AlGa2AsO7 in Cm, monoclinic / WC / calculated minimum vertical band gap 3.252 eV
Zn3Mg3Se5Te in P3m1, trigonal / DFT (r2SCAN) / calculated minimum vertical band gap 1.141 eV
TiRhAs in F-43m, -1% uniaxial strain along [111] / GW (G₀W₀@HSE06) / calculated minimum vertical band gap 2.196 eV
SrIn2Se4 in I422, tetragonal, at the lattice parameters of CaIn2Se4 / HSE12s / calculated minimum vertical band gap 2.831 eV
K2CdZrO4 in I-4, tetragonal, at the lattice parameters of K2CdTiO4 / DFT (r2SCAN) / calculated minimum vertical band gap 3.850 eV
monoclinic Sc2O3 / GW (G₀W₀@PBEsol) / calculated minimum vertical band gap 5.829 eV [expt.: Sc2O3 (Ia-3): band gap = 6.0 eV (approximate)]
Ba3SrHf2S8 in C2, monoclinic / WC / calculated minimum vertical band gap 2.876 eV
smithsonite (ZnCO3) in R-3c, -2% biaxial strain in the (11-20) plane / hybrid DFT (HSE06) / calculated minimum vertical band gap 6.844 eV